Formula; Space group; Case; Method; Result
NiSrC₂; Amm2; -; r2SCAN; "C a-axis RMS displacement at 298 K 0.092 angstrom; r.m.s. amplitude of vibration of carbon parallel to the b axis at 298 K 0.064 angstrom; rms displacement of C along c at 298 K 0.074 angstrom"
Cr₄InCuS₈; F4̄3m; at 300 K; r2SCAN; "lattice thermal conductivity 13 W m⁻¹ K⁻¹; isotopically pure lattice thermal conductivity 13 W m⁻¹ K⁻¹; lattice thermal conductivity κL for 100 nm grains 5.3 W m⁻¹ K⁻¹; lattice component of thermal diffusivity 6.3 mm²/s; CV/V 2.00 MJ/(m³ K); mode-heat-capacity-weighted average anharmonic linewidth as a percentage of frequency 0.81"